DFT results

- trigonal KCeMgBr₆ [P-31c, No. 163]: HSE computed band gap 4.8 eV
- Heusler Rh₂HfAl: r²SCAN magnetisation 0.055 T, spin polarisation at Fermi level 12 %
- trigonal In₃SCl₇ [P3m1, No. 156]: r2SCAN+rVV10 mean Bader basin volume (In) 14.0 Å³, mean Bader basin volume (S) 28.6 Å³, mean Bader basin volume (Cl) 29.9 Å³
- triclinic V₆O₁₁F [P1, No. 1]: r2SCAN+U largest spin moment within a sphere 1.40 μB
- orthorhombic Nb₄CAs₂ [Pbam, No. 55]: r²SCAN (remark: metallic, and in good metals electrons carry most of the heat) bulk over shear modulus 1.97, longitudinal sound speed 6.23 km/s, transverse sound speed 3.43 km/s, mean sound speed 3.82 km/s, Debye temperature 451 K, minimum lattice thermal conductivity 1.1 W/(m K)
- MgFeRh4Ga2 [P4/mmm]: r²SCAN colour CIELAB (L*) 78, colour CIELAB (a*) 1, colour CIELAB (b*) 0.00, colour CIELAB (C*) 1
- orthorhombic SrRhCu [Imma, No. 74]: r²SCAN absorption of a small sphere in water (400 to 700 nm) 20 μm²/μm³, absorption of a small sphere in water (700 to 1350 nm) 4.5 μm²/μm³
- orthorhombic Ca₆PdAu₅ [Cmmm, No. 65]: r²SCAN colour CIELAB (L*) 79, colour CIELAB (a*) -4, colour CIELAB (b*) 7, colour CIELAB (C*) 8
- rhombohedral ScMoN₂ [R-3m, No. 166]: r²SCAN absorption of a small sphere in water (400 to 700 nm) 19 μm²/μm³, absorption of a small sphere in water (700 to 1350 nm) 4.2 μm²/μm³
- tetragonal HfTaMn₂Ir₂Al₂ [P-4m2, No. 115]: r²SCAN volume 15 Å³ per atom
- triclinic RaGa₂SiS₆ [P1, No. 1]: r²SCAN hole mass (at 18° from [111]) 1.2 m_e, hole mass (at 9° from [10−1]) 3.6 m_e, hole mass (at 12° from [1−11]) 4.4 m_e
- tetragonal MgVPd₆ [P4/mmm, No. 123]: r²SCAN largest spin moment within a sphere 1.43 μB